{"compound": "InBN2", "space_group": "R3m, rhombohedral", "method": "r2SCAN+SOC", "energy of formation [eV per atom]": 0.1}
{"compound": "InAg3O2", "space_group": "R-3m, rhombohedral", "method": "PBEsol", "remark": "doubtful: it relaxed to a cell whose proportions differ from the given one's by over 8%", "energy of formation [eV per atom]": -0.2}
{"compound": "Zn4SSe3", "space_group": "Pm, monoclinic", "method": "PBEsol", "energy of formation [eV per atom]": -0.7}
{"compound": "MgInAlO4", "space_group": "R3m, rhombohedral", "method": "MACE-MPA-0 (machine-learned potential)", "energy of formation [eV per atom]": -2.5}
{"compound": "ScInN2", "space_group": "Pm, monoclinic", "method": "PBEsol", "energy of formation [eV per atom]": -0.9}
{"compound": "La2ScNb", "space_group": "Pmm2, orthorhombic", "method": "PET-OMat-S (machine-learned potential)", "energy of formation [eV per atom]": 0.4}
{"compound": "SnMoCl4", "space_group": "P2/m, monoclinic", "method": "r2SCAN+rVV10", "remark": "doubtful: it includes the strain energy of another functional's geometry", "energy of formation [eV per atom]": -0.9}
{"compound": "CsCl-type rubidium bromide", "measured": "RbBr (cubic, Fm-3m): formation enthalpy -394.6 kJ/mol, or -2.045 eV/atom (298 K)", "method": "MACE-MPA-0 (machine-learned potential)", "energy of formation [eV per atom]": -1.8}